Calculated properties

crystal & symmetry & case & theory & remark & result \\
\hline
sapphire (Al2O3) & - & chlorine replacing oxygen, in the q = +1 charge state & r2SCAN meta-GGA & - & smallest eigenvalue of the on-site force-constant matrix of Cl 10.0 eV/Å²; on-site IFC of Cl (intermediate axis) 22.1 eV/Å²; largest eigenvalue of the on-site force-constant matrix of Cl 30.5 eV/Å² \\
β-Ga2O3 & - & chlorine replacing oxygen, 3-fold O site, two of its bonds to octahedral Ga, q = +1 & HSE06 hybrid DFT & - & smallest eigenvalue of the on-site force-constant matrix of Cl 7.0 eV/Å²; on-site IFC of Cl (intermediate axis) 8.4 eV/Å²; largest eigenvalue of the on-site force-constant matrix of Cl 14.9 eV/Å² \\
3C-SiC & - & chlorine in an interstitial position, in the q = +1 charge state & DFT (PBEsol) & from a small supercell, whose images affect the defect strongly & smallest eigenvalue of the on-site force-constant matrix of Cl 5.8 eV/Å²; on-site IFC of Cl (intermediate axis) 20.0 eV/Å²; largest eigenvalue of the on-site force-constant matrix of Cl 51.9 eV/Å² \\
Si-I & - & chlorine in an interstitial position, in the q = +1 charge state & r2SCAN meta-GGA & rough, as an atom is too loosely held to be harmonic & smallest eigenvalue of the on-site force-constant matrix of Cl 0.9 eV/Å²; on-site IFC of Cl (intermediate axis) 7.0 eV/Å²; largest eigenvalue of the on-site force-constant matrix of Cl 21.7 eV/Å² \\
C & Fd-3m & interstitial Cl, charge -1 & DFT (PBEsol) & from a small supercell, whose images affect the defect strongly & smallest eigenvalue of the on-site force-constant matrix of Cl 14.5 eV/Å²; on-site IFC of Cl (intermediate axis) 50.0 eV/Å²; largest eigenvalue of the on-site force-constant matrix of Cl 89.4 eV/Å² \\
zinc-blende AlAs & F-43m & Cl on As's site, charge +2 & r2SCAN meta-GGA & rough, as an atom is too loosely held to be harmonic & smallest eigenvalue of the on-site force-constant matrix of Cl 1.6 eV/Å²; on-site IFC of Cl (intermediate axis) 1.6 eV/Å²; largest eigenvalue of the on-site force-constant matrix of Cl 1.8 eV/Å² \\
wurtzite AlN & - & chlorine replacing nitrogen, charge q = 0, with off-site relaxation of Cl & HSE06 hybrid DFT & - & smallest eigenvalue of the on-site force-constant matrix of Cl 7.4 eV/Å²; on-site IFC of Cl (intermediate axis) 7.4 eV/Å²; largest eigenvalue of the on-site force-constant matrix of Cl 25.1 eV/Å² \\
zinc-blende InAs & F-43m, No. 216 & chlorine replacing arsenic, in the q = +2 charge state & HSE06 hybrid DFT & - & diagonal element of the isotropic on-site force-constant matrix of Cl 1.3 eV/Å² \\